Computed values

HSE12s run on MnFe4Pt3Pd4 [Pmmm] (remark: not the ground state) finished: theoretical band-gap energy = 0.0 eV
hybrid DFT (HSE06) run on Mn3Se4 [P63/m], alternating spin-up and spin-down (0001) planes finished: theoretical band-gap energy = 0.0 eV
DFT-LDA run on IrTi2WO8 [Cmm2] finished: theoretical band-gap energy = 0.0 eV
LAK run on Ir4La2GeSi3 [P-4m2], -3.6% biaxial strain parallel to (001) finished: theoretical band-gap energy = 0.0 eV
hybrid DFT (HSE06) run on NiCoFe2Ge8 [Immm], -0.8% biaxial strain parallel to (010) finished: theoretical band-gap energy = 0.0 eV
DFT (PBEsol) run on Ru5MoSi4 [P4/mmm] finished: theoretical band-gap energy = 0.0 eV
hybrid DFT (HSE06) run on Al2GaBN4 [P2/m] finished: theoretical band-gap energy = 3.1 eV
DFT (PBEsol) run on Zn2Cd5Se2Te5 [R3m], uniaxial strain ∥ [0001]: +1.6% (remark: doubtful: the gap is so narrow that the bands may be crossed or inverted) finished: theoretical band-gap energy = 0.1 eV